First-principles data

Crystal; Space group; Case; measured; Functional; Surface energy [J/m^2]
Ti3W2B4C3; P-6m2; (10-14) surface; -; r²SCAN; 2.80
Ni12Be5AlSi6; P3; (02-21) surface, no spin; -; r²SCAN; 2.24
monoclinic CoSi; P2₁/c; (10-1) face, without spin polarization; -; r²SCAN; 1.96
FrNdCdPo2Te; Cmcm; (011) surface; -; r2SCAN+rVV10; 0.40
α-CsHF₂; -; (213) face; -; r²SCAN; 0.21
Mn5FeGe2; P-4m2; (113) surface; -; r²SCAN; 1.53
alpha-cristobalite SiO2; P41212; (101) surface; SiO2 (phase not stated): mean surface energy 0.287 J/m²; r²SCAN; 1.19
NaMoSi2O6; P-1; (100) surface; -; r²SCAN; 1.34
monoclinic NO₂; P2₁/m; (10-1) face; -; r2SCAN+rVV10; 0.21
orthorhombic ZnHf₂O₅; Cmcm; (023) face; -; r²SCAN; 1.09
Lu3RhO6; P21/c; (100) surface; -; r2SCAN+rVV10; 1.91
orthorhombic Sr₃Sc₂O₆; Cmcm; (011) face; -; r²SCAN; 0.91